Computed values

Task: estimate the LAK with a full core hole on r2SCAN geometries result for an O atom (neighbours Ga at 1.81 Å (which has 4 O), Zn at 1.98 Å (5 O), In at 2.09 Å (5 O); 2.96 Å from the defect) at an O vacancy (charge +2; the missing O was bonded to 3 In and 1 Ga; nearest metals Ga at 2.1 Å, In at 2.3 Å, In at 2.4 Å, In at 2.8 Å and Zn at 2.9 Å) in a-In–Ga–Zn–O with cation ratio In:Ga:Zn = 3:2:1 (remark: such values missed their lab check; a learned potential made the glass; includes a lasting rearrangement of the glass).
Answer: O K-edge absorption onset shift relative to the same atom without the defect -0.28 eV and shift of the intensity-weighted mean energy of the O K-edge absorption vs. the same atom with the defect absent 0.41 eV

Task: estimate the r2SCAN with half a core hole result for a hydroxyl's O at interstitial H (charge +1) in amorphous In-Ga-Zn oxide (In:Ga:Zn = 3:1:2) (remark: such values missed their lab check; a learned potential made the glass; some sites aren't minima in HSE06; some sites include a lasting rearrangement of the glass).
Answer: O K-edge XAS onset shift versus the same atom in the defect-free cell, averaged over 3 sites with 2 In neighbours 2.06 eV, E_onset(defect) − E_onset(defect-free) for the O K edge of the same atom, averaged over the 9 sites bound to 2 In and 1 Zn 2.14 eV, O K-edge XAS onset shift versus the same atom in the defect-free cell, averaged over 6 sites with 3 In neighbours 2.15 eV, ⟨ΔE_centroid⟩ (O K-edge XAS, same atom with defect minus without, mean over 29 sites) 1.45 eV, shift in the centre of gravity of the O K-edge absorption with respect to the same atom in the absence of the defect, minimum across 29 sites 1.08 eV and defect-induced shift of the O K-edge XAS centroid for the same atom (highest of 29 sites) 1.92 eV

Q: What does r2SCAN with half a core hole give for a hydroxyl's O at interstitial H (charge +1) in amorphous InGaZnO4 (cooled at 3 K/ps) (remark: such values missed their lab check; a learned potential made the glass; some sites include a lasting rearrangement of the glass)?
A: The O K-edge XAS onset shift versus the same atom in the defect-free cell, averaged over 3 sites with 2 In neighbours is 1.94 eV, the E_onset(defect) − E_onset(defect-free) for the O K edge of the same atom, averaged over the 5 sites bound to 2 In and 1 Zn is 2.05 eV, the E_onset(defect) − E_onset(defect-free) for the O K edge of the same atom, averaged over the 4 sites bound to 1 In and 1 Ga is 1.97 eV, the O K-edge NEXAFS onset shift from the defect-free reference at the same atom, averaged over 3 sites with 1 In, 1 Ga and 1 Zn nearest neighbors is 1.73 eV, the E_onset(defect) − E_onset(defect-free) for the O K edge of the same atom, averaged over the 3 sites bound to 1 In and 1 Zn is 1.52 eV and the E_onset(defect) − E_onset(defect-free) for the O K edge of the same atom, averaged over the 4 sites bound to 1 In and 2 Zn is 1.97 eV.

Task: estimate the r2SCAN with half a core hole result for an O atom (neighbours Ga at 1.82 Å (which has 5 O), Ga at 1.92 Å (5 O), Ga at 1.98 Å (5 O); 2.2 Å from the defect) at an O vacancy (charge 0; the missing O was bonded to 3 Ga; nearest metals Ga at 1.4 Å, Ga at 1.5 Å, Ga at 2.8 Å, Ga at 3.2 Å and Ga at 3.3 Å) in Ga2O3 in the amorphous state (remark: such values missed their lab check; a learned potential made the glass).
Answer: O K-edge absorption onset shift relative to the same atom without the defect 0.02 eV and shift of the intensity-weighted mean energy of the O K-edge absorption vs. the same atom with the defect absent -0.58 eV